Calculated properties

## Ti5ZnIn2 (I4/mmm)
r2SCAN results
average atomic basin volume of titanium from Bader analysis: 14.6 Å3
average atomic basin volume of zinc from Bader analysis: 21.6 Å3
average atomic basin volume of indium from Bader analysis: 23.9 Å3

## C10H26IKN2O6 (P-1)
r2SCAN+rVV10 results
average atomic basin volume of potassium from Bader analysis: 20.2 Å3
average atomic basin volume of carbon from Bader analysis: 8.0 Å3
average atomic basin volume of oxygen from Bader analysis: 18.2 Å3
average atomic basin volume of nitrogen from Bader analysis: 7.3 Å3
average atomic basin volume of hydrogen from Bader analysis: 5.3 Å3
average atomic basin volume of iodine from Bader analysis: 51.8 Å3

## Ag5Pd2F12 (P-1)
r2SCAN results
average atomic basin volume of silver from Bader analysis: 18.1 Å3
average atomic basin volume of palladium from Bader analysis: 12.6 Å3
average atomic basin volume of fluorine from Bader analysis: 13.6 Å3

## Ba2PtGa (R3m)
r2SCAN+rVV10 results
average atomic basin volume of barium from Bader analysis: 46.7 Å3
average atomic basin volume of platinum from Bader analysis: 32.4 Å3
average atomic basin volume of gallium from Bader analysis: 23.5 Å3

## YPdTl (P-62m)
r2SCAN results
average atomic basin volume of yttrium from Bader analysis: 16.0 Å3
average atomic basin volume of palladium from Bader analysis: 24.1 Å3
average atomic basin volume of thallium from Bader analysis: 26.3 Å3

## FeVTe4 (Pmn21)
r2SCAN+rVV10 results
average atomic basin volume of iron from Bader analysis: 12.1 Å3
average atomic basin volume of vanadium from Bader analysis: 11.2 Å3
average atomic basin volume of tellurium from Bader analysis: 31.6 Å3

## C26H20Eu2N4O18 (P-1)
r2SCAN+rVV10 results
average atomic basin volume of nitrogen from Bader analysis: 9.3 Å3
average atomic basin volume of hydrogen from Bader analysis: 4.9 Å3
average atomic basin volume of europium from Bader analysis: 14.7 Å3
average atomic basin volume of carbon from Bader analysis: 9.1 Å3
average atomic basin volume of oxygen from Bader analysis: 15.7 Å3

## ZrTe3 (Cmcm)
r2SCAN+rVV10 results
average atomic basin volume of zirconium from Bader analysis: 15.0 Å3
average atomic basin volume of tellurium from Bader analysis: 35.0 Å3

## Ca4CePu3N8 (R-3m)
r2SCAN results
average atomic basin volume of calcium from Bader analysis: 12.5 Å3
average atomic basin volume of cerium from Bader analysis: 16.5 Å3
average atomic basin volume of plutonium from Bader analysis: 16.9 Å3
average atomic basin volume of nitrogen from Bader analysis: 15.9 Å3

## Y9In3C2 (P-3m1)
r2SCAN results
average atomic basin volume of yttrium from Bader analysis: 19.0 Å3
average atomic basin volume of indium from Bader analysis: 46.7 Å3
average atomic basin volume of carbon from Bader analysis: 19.1 Å3

## In4Bi (Cmce)
r2SCAN+rVV10 results
average atomic basin volume of indium from Bader analysis: 27.3 Å3
average atomic basin volume of bismuth from Bader analysis: 34.9 Å3

## V3MoFe2 (P4/mmm)
r2SCAN results
average atomic basin volume of vanadium from Bader analysis: 10.8 Å3
average atomic basin volume of molybdenum from Bader analysis: 17.3 Å3
average atomic basin volume of iron from Bader analysis: 15.0 Å3

## Ca5Au4Ge (P4/mmm)
r2SCAN results
average atomic basin volume of calcium from Bader analysis: 13.8 Å3
average atomic basin volume of gold from Bader analysis: 33.1 Å3
average atomic basin volume of germanium from Bader analysis: 33.7 Å3

## KPbBrF2 (Cmcm)
r2SCAN results
average atomic basin volume of potassium from Bader analysis: 19.3 Å3
average atomic basin volume of lead from Bader analysis: 23.6 Å3
average atomic basin volume of bromine from Bader analysis: 40.0 Å3
average atomic basin volume of fluorine from Bader analysis: 15.2 Å3

## Co4PdGa5 (P4/mmm)
r2SCAN results
average atomic basin volume of cobalt from Bader analysis: 12.0 Å3
average atomic basin volume of palladium from Bader analysis: 16.3 Å3
average atomic basin volume of gallium from Bader analysis: 11.6 Å3

## ReSbOF10 (Cmmm)
r2SCAN+rVV10 results
average atomic basin volume of rhenium from Bader analysis: 8.4 Å3
average atomic basin volume of antimony from Bader analysis: 8.4 Å3
average atomic basin volume of oxygen from Bader analysis: 15.0 Å3
average atomic basin volume of fluorine from Bader analysis: 15.6 Å3